Simulation summary

When O(ads) on the Ru (101̄1) facet (the most weakly bound atom of an adsorbed layer of 4.5 O atoms/nm² (3 per cell), with the others left on the surface, most stable site) is calculated with rev-vdW-DF2, the max. host atom displacement (combined effect of all O in the cell) is 0.09 angstrom and the energy cost of the host-lattice distortion caused by all O atoms in the cell together is 0.24 eV. When subsurface interstitial N under the Al-terminated θ-CuAl2(001) surface (the most weakly bound atom of an adsorbed layer of 9.6 N atoms/nm² (7 per cell), with the others left on the surface, most stable site 2.15 to 5 Å deep) is calculated with rev-vdW-DF2 (remark: the layer reconstructs the surface, and other reconstructions may be lower; a whole plane shifted sideways, so it may depend on the slab's size; metastable, as a structure with another adatom moved lies lower), the max. host atom displacement (combined effect of all N in the cell) is 1.40 angstrom and the energy cost of the host-lattice distortion caused by all N atoms in the cell together is 3.36 eV. When the saddle-point geometry for C migrating into the ferromagnetic Co(0001) surface (2.1 C atoms/nm², between its most stable site up to 2.15 Å deep and that 2.15 to 4.3 Å deep) is calculated with rev-vdW-DF2, the maximum displacement of the host atoms is 0.29 angstrom and the host deformation energy is 1.43 eV.